Simulation summary

formula	system	theory	remark	result
bare (0001) face of Ru	one impact of a neutral 50 eV Ar atom, normal incidence, impact line 0.77 Å from a top Ru atom and 1.30 Å from another Ru atom 2.0 Å below the top, slab at 0 K	r2SCAN+rVV10 on r2SCAN geometries	not checked against measurements; one trajectory, not a mean	reaction energy for initial slab + free projectile → relaxed slab + outgoing species at rest 3.98 eV
a-InGaO (In:Ga = 1:5)	O atom (neighbours Ga at 1.88 Å (which has 4 O), Ga at 1.92 Å (4 O), In at 2.25 Å (5 O); H at 2.25 Å; 2.25 Å from the defect) at interstitial H (charge -1; as H on metal; nearest metals Ga at 1.7 Å, In at 1.8 Å, Ga at 2.3 Å, In at 2.8 Å and Ga at 3.6 Å)	r²SCAN	such values missed their lab check; a learned potential made the glass; usually not the lowest form at this charge	nuclear quadrupole coupling constant C_Q of ¹⁷O 6.50 MHz; asymmetry parameter of the nuclear quadrupole interaction 0.13
β2 phase of the otherwise clean GaAs(001)-(2×4) surface	reaction SiH3* → SiH2* + H* (decomposition of an adsorbed fragment; the group's H moves to a surface As atom that is three or more bonds from its site, and its Si atom bonds to a surface Ga atom that is two bonds from its site) at a threefold atom at the trench's edge and the dimer atom that it bears (Ga-SiH3 and As-H), 2.55 nm² slab cell	r2SCAN+rVV10	-	d(H–As) at the TS (bond formed) 1.71 Å; d(Si–Ga) at the TS (bond formed) 2.88 Å; TS bond length of the Si–H bond that is cleaved 1.93 Å; lower bound on the imaginary mode frequency at the first-order saddle point 628 1/cm
cubic diamond (carbon)	sulfur–vacancy pair, charge -1, spin 1/2, about D3d symmetry, nucleus: C with 4 C at 1.54 to 1.56 Å, 3.13 Å from the atom with the most spin, mean of 6 alike	r2SCAN on HSE06 geometries	-	site spin magnetisation (Voronoi-cell integration) 0.016 electrons